First-principles data

[HISS] interstitial O2 in a-Ga2O3, mean over sites beside voids (remark: a learned potential made the glass; not checked against measurements, and a related check on crystals missed): effective electron correlation energy (U) = -0.25 eV
[a collision-limit estimate on r²SCAN-D4//PBE0-D3(BJ)] gas-phase reaction Ni(acac)2 → Ni(acac) + acac, acac: acetylacetonato (remark: not checked against measurements; a ground state's spin is unsure; the program warned about an electronic state): upper bound on log10(k∞/s⁻¹) at 200 °C = -21.8, upper bound on log10(k∞/s⁻¹) at 300 °C = -14.2, upper bound on log10(k∞/s⁻¹) at 400 °C = -8.8
[r2SCAN] Ru [P6_3/mmc, #194], under uniaxial compression along [2-1-10], all other stress components relaxed: d(Ru–Ru) of the most stretched bond at a compressive strain of 0% = 2.641 Å, d(Ru–Ru) of the most stretched bond at a compressive strain of 0.8% = 2.640 Å, d(Ru–Ru) of the most stretched bond at a compressive strain of 2% = 2.639 Å, d(Ru–Ru) of the most stretched bond at a compressive strain of 4% = 2.636 Å, d(Ru–Ru) of the most stretched bond at a compressive strain of 6% = 2.636 Å, d(Ru–Ru) of the most stretched bond at a compressive strain of 8% = 2.639 Å
[scalar-relativistic CCSD(T)] phosphorus–rhodium neutral-atom pair in isolation, lowest electronic state found, head-on collision, vs. center-of-mass energy (remark: not checked against measurements): internuclear separation at closest approach for E = 1 eV = 1.585 Å, internuclear separation at closest approach for E = 3 eV = 1.528 Å, internuclear separation at closest approach for E = 10 eV = 1.402 Å, internuclear separation at closest approach for E = 30 eV = 1.227 Å, internuclear separation at closest approach for E = 100 eV = 0.997 Å, internuclear separation at closest approach for E = 300 eV = 0.777 Å
[r²SCAN + SOC] hcp Sr [P6_3/mmc, #194], DFT-r2SCAN optimised crystal structure: average Fermi velocity = 4.63 ×10⁵ m/s
[transition-state theory on PBE0-D3(BJ)] the gas-phase reaction BH2(NEtMe) → BH + HNEtMe (remark: not checked against measurements; the saddle lies below the separated products): log10 of the high-pressure-limit rate constant in s⁻¹ at 200 °C = -40.3, log10 of the high-pressure-limit rate constant in s⁻¹ at 300 °C = -30.1, log10 of the high-pressure-limit rate constant in s⁻¹ at 400 °C = -23.0
[ωB97M-V//ωB97X-D3(BJ)] gaseous GaMe(NCO), name: (isocyanato)(methyl)gallium: Ga 4s AO contribution to the ionized MO (vertical ionization) = 31 %, Ga 4p AO contribution to the ionized MO (vertical ionization) = 29 %, C 2p AO contribution to the ionized MO (vertical ionization) = 18 %, N 2p AO contribution to the ionized MO (vertical ionization) = 7 %, fraction of the vertically ionized orbital outside the occupied free-atom shells = 6 %, hole-orbital RMS radius (vertical ionisation) = 1.9 Å
[RPBE on rescaled r²SCAN geometries] Au [Fm-3m, #225], freestanding NW (wire axis ∥ [111], D = 0.56 nm), periodic cell of 10 atoms, current parallel to the wire, at 300 K (remark: not checked against measurements; partly reconstructed from the ideal cut): ballistic conductance = 3.00 G₀, conductance per unit cross-section in the ballistic limit = 0.913 ×10¹⁵ S/m², ballistic conductance per area normalized to the bulk value = 1.12, bulk-normalized conductivity (CRTA, same τ as bulk) = 0.977